Calculated properties

Within MACE-MPA-0 (machine-learned potential), CrN₂Nb (space group P4/mmm) is found to have a shear modulus (Hill average) of 56.04 GPa, a Young's modulus (Hill average) of 155.3 GPa, an elastic constant C11 of 306.5 GPa, an elastic constant C12 of 263.3 GPa, an elastic constant C13 of 113.5 GPa and an elastic constant C33 of 452.8 GPa.
Within r²SCAN, AlLa (space group Pm-3m) is found to have a volume of 28 Å³ per atom.